When tetragonal Sr2RhPt3Si4 [P-4m2] is calculated with HSE, the formation energy is -1.00 eV atom⁻¹.
We ran GGA-PBEsol on trigonal Co2NiO3 [P-3m1] (remark: not the ground state; doubtful) and found that its formation energy is -0.56 eV atom⁻¹.
When tetragonal IrCoAl2 [P4/mmm] is calculated with RPA@PBEsol (remark: doubtful: it includes the strain energy of another functional's geometry), the formation energy is -0.75 eV atom⁻¹.
We ran DFT-LDA on trigonal TiV2SSe5 [P3m1] (remark: doubtful: it includes the strain energy of another functional's geometry) and found that its formation energy is -0.87 eV atom⁻¹.